crystal & space group & functional & remark & mixing enthalpy with respect to P63mc RaPdO$_3$ and P63mc SrPdO$_3$ [meV atom⁻¹] \\
\hline
RaSrPd$_2$O$_6$ & P3m1 & hybrid DFT (HSE06) & doubtful: it includes the strain energy of another functional's geometry & 14.33 \\